amorphous Si3N4 with 4.3 F and 4.3 NH per nm², etch step H(g) → H (on the site's neighbour N), with the surface's Si-N parted (the first reaction of H• near the Si-N back bond of (*N)2SiF2; once the site has reacted with 1 HF), near the site: one N that starts bonded to Si at 1.72, Si at 1.74 and Si at 1.77 Å, 1.16 nm² cell by r2SCAN+rVV10 (remark: its edge-sharing tetrahedra may be unusually reactive; one patch of a glass that a learned potential made; one site of one small amorphous model; the surface is metastable, as it has a lower form) -> d(N–H) of the new bond in the product 1.01 angstrom
interstitial H atom close to the interface of amorphous Al2O3 with single-layer MoS2, depth of 2.4 Å in amorphous Al2O3 from interface 1, 1 O neighbor(s) in charge state +1, 1 H neighbor(s) in charge state -1 by HSE06+D3(BJ) (remark: one site in one model; one charge is only metastable; the defect moves or rebonds away from this site; its depth differs with its charge; this method missed its lab check; includes rebonding) -> ΔQ = (Σ m_i ΔR_i²)^½ between charge states +1 and -1 6.3 amu^½ Å
BiSbTe3 (P2/m), substitutional B impurity at the Sb site, ordered alloy, elemental reference states for all atomic chemical potentials by rev-vdW-DF2 with HSE06 band edges (remark: an unsure finite-size correction; not checked against measurements) -> midgap formation energy 2.10 eV, lowest-formation-energy charge state at midgap 0.00 e
P42/mnm SnO2 containing 5.7×10²⁰ Br atoms/cm³ in place of 1.04% of the O atoms, periodic array of neutral dopants, at the undoped r2SCAN lattice, site symmetry mm2 by r2SCAN meta-GGA (remark: not checked against measurements; another form is close in energy, and other methods may prefer it) -> Δ(E_F − E_CBM) on switching on spin-orbit coupling for the pristine host in the rigid-band approximation (RBA) at the same n-type carrier density -0.001 eV
parallel bilayer of MgI2 in AbC CaB stacking, stacking order: bottom → top, anions: uppercase by r2SCAN+rVV10 (remark: not checked against measurements) -> E_rel (reference: AbC AbC stacking) 63.59 meV per unit cell, vdW gap d_vdW (atomic plane to atomic plane) 4.254 angstrom
first transition state of Hf-O bond breaking in the wet etching of HfO2 by aqueous H2PO4⁻ (cluster model Hf(OH)3-OHf(OH)3), 3 further explicit waters, etchant at 1 mol/L, a path on which the metal first binds the new group; at this point: Hf-O forms by ωB97M-V/SMD//B3LYP-D4 -> Hf–O(leaving group) Wiberg bond index 0.54, Wiberg bond order of the Hf–O bond being formed 0.06
amorphous In-Zn oxide (In:Zn = 5:1), O atom (neighbours In at 2.09 Å (which has 5 O), In at 2.19 Å (5 O), In at 2.25 Å (6 O)), defect-free, quenched sample 5 by r2SCAN ΔSCF (remark: not checked against measurements; a learned potential made the glass) -> O 1s core-level shift (CLS) from the mean O binding energy in the pristine film -0.37 eV
HfO2/SiO2 on Si0.75Ge0.25(001) strained to Si, Si dangling bond (backed by two Ge and one O) with Al in place of the Si (charge 0; 0.7 Å into the Si0.75Ge0.25 from the Si0.75Ge0.25/SiO2 interface at the channel's lower face; nearest its centre are Al at 0.0 Å, O at 1.7 Å and Ge at 2.4 Å) in a stack by PBEsol on HSE06 geometries (remark: atoms' shifts narrowly missed their lab check; one small model of the interface; the alloy is an ordered stand-in) -> initial-state O 1s binding energy shift due to the defect, for a single atom 1.7 Å from the defect centre -0.49 eV, mean defect-induced chemical shift of the germanium 2p binding energy (initial state, 2 atoms at 2.4 Å from the defect centre) -0.10 eV, initial-state Si 2p binding energy shift due to the defect, for a single atom 3.0 Å from the defect centre -0.19 eV, initial-state Si 2p binding energy shift due to the defect, for a single atom 3.4 Å from the defect centre 0.06 eV, initial-state Si 2p binding energy shift due to the defect, for a single atom 3.6 Å from the defect centre 0.02 eV, initial-state Si 2p binding energy shift due to the defect, for a single atom 3.9 Å from the defect centre -0.01 eV
amorphous gallium zinc oxide with an atomic Ga:Zn ratio of 1:1, O atom (bonded to 2 Ga and 1 Zn; 3.55 Å from the defect) at an O vacancy (charge +2; the missing O was bonded to 1 Ga and 3 Zn; nearest metals Ga at 2.1 Å, Zn at 2.7 Å, Zn at 2.8 Å, Zn at 2.9 Å and Ga at 3.2 Å) by LAK on r2SCAN geometries (remark: such values missed their lab check; a learned potential made the glass; includes a lasting rearrangement of the glass) -> NQCC C_Q for ¹⁷O 5.35 MHz
ferroelectric LiNbO3 (R3c), Rh on Nb's site, with the pure elements as reservoirs by HSE06 hybrid DFT (remark: a lower state may be missing; a hybrid suits this metal reservoir poorly; not checked against measurements) -> charge-state -3 formation energy (E_F at the VB maximum) 17.87 eV
Mo (Im-3m), randomly distributed substitutional Cu on Mo sites, N_defects/N_sites = 12.0/100 by GGA-PBEsol -> N(E_F) 0.67 states/(eV atom)
vapor-phase oxidative addition (OA) step Ru(CH2CHCH2)2 + H2O → RuH(CH2CHCH2)2(OH) by CCSD(T)//ωB97X-D3(BJ) (remark: the same calculation in ωB97M-V missed its lab check on activation energies; its basis overbinds saddles with such heavy atoms, so the barrier is probably too low) -> activation enthalpy at 298 K relative to the separated reactants on the singlet surface 23.8 kJ mol⁻¹
CHCHCC* → CHCC* + CH* on Si/Ti-terminated Ti5Si3(0001) by harmonic transition-state theory on RPBE//rev-vdW-DF2 (remark: the program warned about an electronic state; a much lower path may exist) -> log10(k_1/s⁻¹), forward step, T = 200 °C -5.4, log10(k_1/s⁻¹), forward step, T = 300 °C -2.2, log10(k_1/s⁻¹), forward step, T = 400 °C 0.1, log10(k_rev/s⁻¹) at 300 °C, per site at unit coverages -8.3
zinc blende AlN co-doped with 8.33% In and 8.33% Gd on the cation sites, zero stress, one Al40In4Gd4N48 special quasirandom structure (SQS) by r2SCAN meta-GGA (remark: not checked against measurements) -> unit-cell dimension a 4.499 angstrom
H diffusion into the Pd(111) surface, H coverage 10.1 nm⁻² (6 per cell), least strongly bound atom, lowest-energy adsorption site → lowest-energy subsurface site (depth ≤ 2.15 Å), others stay on the surface by RPBE on rescaled rev-vdW-DF2 geometries (remark: not checked against measurements) -> overall energy barrier without zero-point correction 0.35 eV
bare MgO(100), ordered monolayer of the phosphonic acid C12H27O3P (R-PO(OH)2 → RPO3H* + H*, R = dodecyl, H* on a surface anion), 3.25 molecules per nm², 2 per cell by BEEF-vdW on rev-vdW-DF2 geometries (remark: this kind of calculation missed its lab check; such changes were mostly too negative) -> Φ_coated − Φ_uncoated (step in E_vac at zero band bending) 1.14 eV